- indium silver cobalt antimonide In3Ag2Co2Sb3 (P3m1): r²SCAN a 4.200 angstrom, c-axis length 13.94 angstrom, calculated density 8.140 g/cm3, mean nearest-neighbour distance 2.670 angstrom, shortest bond length from Ag to its first coordination sphere 2.680 angstrom, maximum distance from Ag to its first-shell neighbors 3.375 angstrom
- C10H24Cu2N4O8 (P-1), at 2 GPa: PBEsol+U+SOC (remark: not the ground state) net spin moment 0.0 μB/atom
- BaB2GeO6 (R-3): RPA@r2SCAN ΔEf -2.6 eV per atom
- Cs2TeAt6 (I4/mmm): GGA-PBEsol me* 0.13 m_e
- Ba4RhP (C2/m), +1.6% biaxial strain in the (001) plane: v2-sregTM calculated VBM–CBM gap 0.0 eV
- ordered In0.75Ga0.25S (P3m1): rev-vdW-DF2 hole conductivity effective mass (directional harmonic mean) 0.246 m_e
- AgCu2PSe4 (P-42m): GGA-PBEsol second-order elastic constant C11 15.48 GPa, second-order elastic constant C12 20.19 GPa, second-order elastic constant C13 16.12 GPa, second-order elastic constant C33 45.33 GPa, second-order elastic constant C44 6.62 GPa
- GeSi13 (Cm): r²SCAN shortest bond length from Si to its first coordination sphere 2.350 angstrom, maximum distance from Si to its first-shell neighbors 2.397 angstrom
- BiGaSe2Te (P3m1), -0.8% biaxial strain in the (0001) plane: PBEsol+D3(BJ) DOS near EF (about ±0.2 eV) 0.082 states/eV per atom
- Mo4SiC2P (P-6m2): PET-OMat-S (machine-learned potential) compression modulus 211 GPa
- lithium niobium vanadium sulfide Li2NbVS4 (P-6m2): GGA-PBEsol Debye characteristic temperature from elastic data 533.0 K
- iron nickel boride FeNi7B4 (Cmm2), +4.5% shear strain between [001] and [010]: HSE calculated VBM–CBM gap 0.0 eV
- TiCoCu intermetallic (I4mm), at 7.5 GPa: LDA (VWN) DOS near EF (about ±0.2 eV) 0.843 states/eV per atom, average Fermi velocity 1.942 10⁵ m/s, maximum local spin moment 0.000 μ_B
- gallium tin telluride Ga2SnTe (I-42d): PET-OMat-S (machine-learned potential) ΔEf -0.2 eV per atom
- C2Cl4N3P (Cmcm), +1% biaxial strain in the (001) plane, other dimensions held: HSE06+D3 calculated VBM–CBM gap 5.0 eV
- hafnium zirconium gallium antimonide HfZr5GaSb2 (Amm2), -3% biaxial strain in the (001) plane, other dimensions held: HSE DOS near EF (about ±0.2 eV) 0.249 states/eV per atom, E_strained − E_unstrained 36.84 meV atom⁻¹, direction-averaged in-plane stress σip (positive for tension) -9.706 GPa